{"formula": "FeRh6Ga", "sg": "C2/m", "xc": "DFT-r2SCAN", "shear modulus of elasticity [GPa]": 106, "Young modulus [GPa]": 279, "Poisson coefficient": 0.31, "D_calc [g/cm^3]": 11.3, "K [GPa]": 242, "A^U": 0.65}
{"formula": "Y3Rh4In", "sg": "R-3m", "xc": "DFT-r2SCAN", "shear modulus of elasticity [GPa]": 40.8, "Young modulus [GPa]": 110, "Poisson coefficient": 0.35, "D_calc [g/cm^3]": 8.69, "K [GPa]": 126, "A^U": 0.10}
{"formula": "LaFe3Ge2", "sg": "P63/mmc", "xc": "DFT-r2SCAN", "shear modulus of elasticity [GPa]": 56.1, "Young modulus [GPa]": 142, "Poisson coefficient": 0.27, "D_calc [g/cm^3]": 7.24, "K [GPa]": 101, "A^U": 0.27}
{"formula": "Ti6TaAl5", "sg": "Cmmm", "xc": "DFT-r2SCAN", "shear modulus of elasticity [GPa]": 47.9, "Young modulus [GPa]": 128, "Poisson coefficient": 0.33, "D_calc [g/cm^3]": 5.13, "K [GPa]": 127, "A^U": 6.7}
{"formula": "C18H30O2", "sg": "P-1", "xc": "r2SCAN+rVV10", "shear modulus of elasticity [GPa]": 6.1, "Young modulus [GPa]": 15.6, "Poisson coefficient": 0.28, "D_calc [g/cm^3]": 1.19, "K [GPa]": 11.6, "A^U": 2.1}
{"formula": "GdO2", "sg": "C2/m", "xc": "DFT-r2SCAN", "shear modulus of elasticity [GPa]": 58.3, "Young modulus [GPa]": 155, "Poisson coefficient": 0.33, "D_calc [g/cm^3]": 7.79, "K [GPa]": 149, "A^U": 1.2}
{"formula": "Zr3Al3C", "sg": "Fd-3m", "xc": "DFT-r2SCAN", "shear modulus of elasticity [GPa]": 84.2, "Young modulus [GPa]": 209, "Poisson coefficient": 0.24, "D_calc [g/cm^3]": 5.12, "K [GPa]": 135, "A^U": 0.00}
{"formula": "FeAu2ScO6", "sg": "C2/c", "xc": "r2SCAN+U", "shear modulus of elasticity [GPa]": 45.3, "Young modulus [GPa]": 123, "Poisson coefficient": 0.36, "D_calc [g/cm^3]": 8.00, "K [GPa]": 134, "A^U": 6.8}
{"formula": "Sr2NiAs2", "sg": "C2/m", "xc": "DFT-r2SCAN", "shear modulus of elasticity [GPa]": 34.4, "Young modulus [GPa]": 85.8, "Poisson coefficient": 0.25, "D_calc [g/cm^3]": 5.21, "K [GPa]": 56.4, "A^U": 0.23}
{"formula": "1T-Gd2CCl2", "sg": "P-3m1", "xc": "r2SCAN+rVV10", "shear modulus of elasticity [GPa]": 23.0, "Young modulus [GPa]": 58.0, "Poisson coefficient": 0.26, "D_calc [g/cm^3]": 5.88, "K [GPa]": 32.7, "A^U": 4.0}
{"formula": "CuCrTiS4", "sg": "Ima2", "experiment": "CuCrTiS4 (spinel, Fd-3m): density = 3.93 g/cm³ (X-ray density)", "xc": "DFT-r2SCAN", "shear modulus of elasticity [GPa]": 42.6, "Young modulus [GPa]": 112, "Poisson coefficient": 0.31, "D_calc [g/cm^3]": 3.96, "K [GPa]": 96.7, "A^U": 0.12}
{"formula": "Am2Ge2O7", "sg": "Fd-3m", "xc": "DFT-r2SCAN", "shear modulus of elasticity [GPa]": 102, "Young modulus [GPa]": 263, "Poisson coefficient": 0.28, "D_calc [g/cm^3]": 9.57, "K [GPa]": 202, "A^U": 0.02}
{"formula": "LiSbF6", "sg": "R-3", "xc": "DFT-r2SCAN", "shear modulus of elasticity [GPa]": 20.2, "Young modulus [GPa]": 44.4, "Poisson coefficient": 0.10, "D_calc [g/cm^3]": 3.96, "K [GPa]": 16.1, "A^U": 1.2}
{"formula": "LaCoSeO6", "sg": "P312", "xc": "r2SCAN+U", "shear modulus of elasticity [GPa]": 67.2, "Young modulus [GPa]": 178, "Poisson coefficient": 0.32, "D_calc [g/cm^3]": 5.70, "K [GPa]": 165, "A^U": 1.0}
{"formula": "YMnFeSi2", "sg": "I-4m2", "xc": "DFT-r2SCAN", "shear modulus of elasticity [GPa]": 82.0, "Young modulus [GPa]": 196, "Poisson coefficient": 0.19, "D_calc [g/cm^3]": 5.34, "K [GPa]": 107, "A^U": 0.20}
{"formula": "Al2Se2S", "sg": "I41md", "xc": "r2SCAN+rVV10", "shear modulus of elasticity [GPa]": 15.2, "Young modulus [GPa]": 39.4, "Poisson coefficient": 0.29, "D_calc [g/cm^3]": 3.02, "K [GPa]": 30.4, "A^U": 5.7}
{"formula": "HfTiSbP", "sg": "P63mc", "xc": "DFT-r2SCAN", "shear modulus of elasticity [GPa]": 77.2, "Young modulus [GPa]": 192, "Poisson coefficient": 0.24, "D_calc [g/cm^3]": 8.16, "K [GPa]": 123, "A^U": 0.63}
{"formula": "antiperovskite Ti3TlN", "xc": "DFT-r2SCAN", "shear modulus of elasticity [GPa]": 72.4, "Young modulus [GPa]": 188, "Poisson coefficient": 0.30, "D_calc [g/cm^3]": 8.07, "K [GPa]": 153, "A^U": 0.00}
{"formula": "CsNbO3", "sg": "P21/c", "xc": "DFT-r2SCAN", "shear modulus of elasticity [GPa]": 17.4, "Young modulus [GPa]": 46.0, "Poisson coefficient": 0.32, "D_calc [g/cm^3]": 4.79, "K [GPa]": 41.2, "A^U": 0.85}
{"formula": "ScTi2Cu6", "sg": "R-3m", "xc": "DFT-r2SCAN", "shear modulus of elasticity [GPa]": 47.7, "Young modulus [GPa]": 127, "Poisson coefficient": 0.33, "D_calc [g/cm^3]": 7.04, "K [GPa]": 122, "A^U": 0.45}
{"formula": "Ti2NiPtSn2", "sg": "Pm", "xc": "DFT-r2SCAN", "shear modulus of elasticity [GPa]": 67.6, "Young modulus [GPa]": 175, "Poisson coefficient": 0.30, "D_calc [g/cm^3]": 8.78, "K [GPa]": 143, "A^U": 0.02}
{"formula": "MnIn2SeS3", "sg": "P1", "experiment": "MnIn2SeS3 (spinel, Fd-3m): density = 4.73 g/cm³ (hydrostatic weighing)", "xc": "r2SCAN+rVV10", "shear modulus of elasticity [GPa]": 16.7, "Young modulus [GPa]": 43.3, "Poisson coefficient": 0.30, "D_calc [g/cm^3]": 4.31, "K [GPa]": 35.2, "A^U": 1.6}
{"formula": "HfTaN", "sg": "C2/m", "xc": "DFT-r2SCAN", "shear modulus of elasticity [GPa]": 140, "Young modulus [GPa]": 353, "Poisson coefficient": 0.26, "D_calc [g/cm^3]": 14.5, "K [GPa]": 244, "A^U": 0.49}
{"formula": "Ir2NiSi", "sg": "I4/mcm", "xc": "DFT-r2SCAN", "shear modulus of elasticity [GPa]": 108, "Young modulus [GPa]": 286, "Poisson coefficient": 0.33, "D_calc [g/cm^3]": 15.1, "K [GPa]": 276, "A^U": 0.40}
{"formula": "Pd4BiSb12", "sg": "Im-3", "xc": "r2SCAN+rVV10", "shear modulus of elasticity [GPa]": 27.4, "Young modulus [GPa]": 74.1, "Poisson coefficient": 0.35, "D_calc [g/cm^3]": 8.13, "K [GPa]": 83.1, "A^U": 0.47}
{"formula": "Hf3Zn2Al4", "sg": "C2/m", "xc": "DFT-r2SCAN", "shear modulus of elasticity [GPa]": 90.0, "Young modulus [GPa]": 217, "Poisson coefficient": 0.21, "D_calc [g/cm^3]": 8.38, "K [GPa]": 123, "A^U": 0.16}
{"formula": "ZrAl2Si", "sg": "I-4m2", "xc": "DFT-r2SCAN", "shear modulus of elasticity [GPa]": 90.8, "Young modulus [GPa]": 216, "Poisson coefficient": 0.19, "D_calc [g/cm^3]": 4.38, "K [GPa]": 117, "A^U": 0.24}
{"formula": "BaSrZr2O6", "sg": "P4/mmm", "xc": "DFT-r2SCAN", "shear modulus of elasticity [GPa]": 97.8, "Young modulus [GPa]": 245, "Poisson coefficient": 0.25, "D_calc [g/cm^3]": 5.74, "K [GPa]": 164, "A^U": 0.18}
{"formula": "P2S7", "sg": "P21/c", "xc": "r2SCAN+rVV10", "shear modulus of elasticity [GPa]": 6.9, "Young modulus [GPa]": 17.5, "Poisson coefficient": 0.27, "D_calc [g/cm^3]": 2.16, "K [GPa]": 12.1, "A^U": 2.3}
{"formula": "La2Rh4GaSn3", "sg": "P-4m2", "xc": "DFT-r2SCAN", "shear modulus of elasticity [GPa]": 27.3, "Young modulus [GPa]": 76.1, "Poisson coefficient": 0.39, "D_calc [g/cm^3]": 8.75, "K [GPa]": 120, "A^U": 0.09}
{"formula": "AgIrF6", "sg": "R-3", "xc": "DFT-r2SCAN", "shear modulus of elasticity [GPa]": 7.8, "Young modulus [GPa]": 20.7, "Poisson coefficient": 0.33, "D_calc [g/cm^3]": 5.92, "K [GPa]": 19.8, "A^U": 5.0}
{"formula": "V3Sb2S6", "sg": "P63/mcm", "xc": "DFT-r2SCAN", "shear modulus of elasticity [GPa]": 28.5, "Young modulus [GPa]": 72.7, "Poisson coefficient": 0.28, "D_calc [g/cm^3]": 4.40, "K [GPa]": 53.7, "A^U": 3.9}